DFT results

formula & symmetry & system & theory & zero phonon line (electron capture at charge 0) [eV] & relaxation energy (electron capture at charge 0) [eV] & mean phonon energy (electron capture at charge 0) [meV] & lower bound on the Huang Rhys factor (electron capture at charge 0) & classical barrier to nonradiative capture (electron capture at charge 0) [eV] & emission peak if radiative (electron capture at charge 0) [eV] \\
\hline
rhombohedral Bi$_6$WO$_{12}$ & R$\bar{3}$, rhombohedral & substitutional Pb on the Bi site & r2SCAN+rVV10 with HSE06 band edges & 2.57 & 0.83 & 53 & 15.7 & 0.91 & 1.74 \\